| compound | system | theory | remark | result |
|---|---|---|---|---|
| W replacing Si at the (131) twin boundary in C54-phase TiSi2 | lowest-energy configuration, one solute atom per 0.73 nm² of boundary, a the shortest and c the longest lattice vector | DFT (r2SCAN) | - | nearest Si neighbour distance from the W solute 2.42 Å; nearest Ti neighbour distance from the W solute 2.72 Å; W solute charge from Bader analysis -0.13 e; Voronoi polyhedral volume of the W solute atom 14.8 Å^3 |
| W occupying an interfacial Si site in the coherent C54 TiSi2(001)/O-terminated α-quartz SiO2(0001) heterostructure | most stable site, solute coverage 1 atom/0.59 nm², coincidence of 1:1 surface cells, twist angle 0.1°, in-plane strain in SiO2 of -2.9% and -3.4%, axes ordered a < b < c | DFT (r2SCAN) | an idealized interface, with no sites tried inside the SiO2; may not be fully relaxed | nearest Si neighbour distance from the W solute 2.41 Å; nearest Ti neighbour distance from the W solute 2.67 Å; Voronoi polyhedral volume of the W solute atom 14.4 Å^3 |